{"formula": "Ca4Zn3Sn", "sg": "R-3m", "case": "(10-10) surface, 7.5 Å film", "xc": "r²SCAN", "electronic DOS in a window of about ±0.2 eV centered on the Fermi energy [states/eV per atom]": 0.672}
{"formula": "trigonal Hf3NbAl2", "sg": "No. 164", "case": "(10-10) slab, film thickness 8.3 Å", "xc": "HSE", "electronic DOS in a window of about ±0.2 eV centered on the Fermi energy [states/eV per atom]": 0.684}
{"formula": "MnCu2Al Heusler alloy", "sg": "No. 225", "case": "(110) slab, film thickness 6.2 Å", "xc": "GGA-PBEsol", "electronic DOS in a window of about ±0.2 eV centered on the Fermi energy [states/eV per atom]": 0.536, "maximum site-projected spin moment [Bohr magnetons]": 3.680}
{"formula": "tetragonal SrRh2Zn2", "sg": "No. 139", "case": "(100) slab, film thickness 6.4 Å", "xc": "HSE", "electronic DOS in a window of about ±0.2 eV centered on the Fermi energy [states/eV per atom]": 0.410}
{"formula": "ZrCd3", "sg": "Pm-3m", "case": "(111) surface, 15.0 Å film", "xc": "LDA", "electronic DOS in a window of about ±0.2 eV centered on the Fermi energy [states/eV per atom]": 0.808}
{"formula": "tetragonal AgCu2", "sg": "No. 139", "case": "(110) slab, film thickness 5.7 Å", "xc": "vdW-DF-C09", "electronic DOS in a window of about ±0.2 eV centered on the Fermi energy [states/eV per atom]": 0.321}
{"formula": "tetragonal Pd4SiP", "sg": "No. 141", "case": "(110) slab, film thickness 8.0 Å", "xc": "optB88-vdW", "remark": "doubtful", "electronic DOS in a window of about ±0.2 eV centered on the Fermi energy [states/eV per atom]": 0.431}
{"formula": "tetragonal TiNb", "sg": "No. 129", "xc": "mBEEF", "electronic DOS in a window of about ±0.2 eV centered on the Fermi energy [states/eV per atom]": 1.625, "average band velocity magnitude at EF [10⁵ m/s]": 3.325}
{"formula": "monoclinic Co5Pt2", "sg": "No. 12", "case": "(001) slab, film thickness 17.1 Å", "xc": "r²SCAN", "electronic DOS in a window of about ±0.2 eV centered on the Fermi energy [states/eV per atom]": 0.795, "DOS spin polarization near EF [%]": -70.09, "maximum site-projected spin moment [Bohr magnetons]": 2.188}
{"formula": "HfTiVSe6", "sg": "Cm", "xc": "rVV10", "electronic DOS in a window of about ±0.2 eV centered on the Fermi energy [states/eV per atom]": 0.526, "DOS spin polarization near EF [%]": 72.28, "maximum site-projected spin moment [Bohr magnetons]": 1.219}
{"formula": "ScRu2Bi", "case": "(110) film, about 9 Å thick", "xc": "r²SCAN", "remark": "doubtful", "electronic DOS in a window of about ±0.2 eV centered on the Fermi energy [states/eV per atom]": 0.573}
{"formula": "monoclinic NbMoS2Se2", "sg": "No. 8", "case": "two-dimensional crystal, 1-layer", "xc": "LDA", "electronic DOS in a window of about ±0.2 eV centered on the Fermi energy [states/eV per atom]": 0.590}
{"formula": "tetragonal LaRhP", "sg": "No. 109", "xc": "MS-PBEl", "electronic DOS in a window of about ±0.2 eV centered on the Fermi energy [states/eV per atom]": 0.545}
{"formula": "tetragonal FeZn2", "sg": "No. 139", "case": "(110) slab, film thickness 9.1 Å", "xc": "GGA-PBEsol", "electronic DOS in a window of about ±0.2 eV centered on the Fermi energy [states/eV per atom]": 0.562, "maximum site-projected spin moment [Bohr magnetons]": 2.381}
{"formula": "trigonal IrPt2", "sg": "No. 164", "case": "(10-10) slab, film thickness 12.0 Å", "xc": "MS0", "electronic DOS in a window of about ±0.2 eV centered on the Fermi energy [states/eV per atom]": 1.476}
{"formula": "rhombohedral Nb2WTiC4", "sg": "No. 160", "case": "(11-20) slab, film thickness 4.6 Å", "xc": "r²SCAN", "electronic DOS in a window of about ±0.2 eV centered on the Fermi energy [states/eV per atom]": 0.456}
{"formula": "trigonal GeSeTe", "sg": "No. 156", "xc": "LDA", "electronic DOS in a window of about ±0.2 eV centered on the Fermi energy [states/eV per atom]": 0.563, "average band velocity magnitude at EF [10⁵ m/s]": 6.818, "Hill-averaged shear modulus GH [GPa]": 9.52, "E_VRH [GPa]": 26.83, "C11 [GPa]": 75.95, "C12 [GPa]": 49.52}
{"formula": "monoclinic RhCo", "sg": "No. 12", "case": "(001) slab, film thickness 8.6 Å", "xc": "r²SCAN", "electronic DOS in a window of about ±0.2 eV centered on the Fermi energy [states/eV per atom]": 0.938, "DOS spin polarization near EF [%]": -52.16, "maximum site-projected spin moment [Bohr magnetons]": 2.162}
{"formula": "hexagonal Y3Au5", "sg": "No. 189", "case": "(10-10) slab, film thickness 12.6 Å", "xc": "r²SCAN", "electronic DOS in a window of about ±0.2 eV centered on the Fermi energy [states/eV per atom]": 0.695}
{"formula": "NbPd", "case": "slab model of the (100) surface, ~9 Å thick, indexed on the ordered crystal's axes", "xc": "HSE", "electronic DOS in a window of about ±0.2 eV centered on the Fermi energy [states/eV per atom]": 0.784}
{"formula": "tetragonal Ni3Ge", "sg": "No. 139", "case": "(100) slab, film thickness 7.2 Å", "xc": "r²SCAN", "electronic DOS in a window of about ±0.2 eV centered on the Fermi energy [states/eV per atom]": 1.113}
{"formula": "tetragonal Sc5Bi4Se", "sg": "No. 139", "case": "(110) slab, film thickness 11.7 Å", "xc": "r²SCAN+SOC", "electronic DOS in a window of about ±0.2 eV centered on the Fermi energy [states/eV per atom]": 0.302}
{"formula": "TiTe2", "sg": "R-3m", "case": "sheet, 2 layers", "xc": "r²SCAN+D3(BJ)", "electronic DOS in a window of about ±0.2 eV centered on the Fermi energy [states/eV per atom]": 0.406}
{"formula": "monoclinic Y3CoTe", "sg": "No. 11", "case": "(010) slab, film thickness 9.7 Å", "xc": "GGA-PBEsol", "electronic DOS in a window of about ±0.2 eV centered on the Fermi energy [states/eV per atom]": 0.945}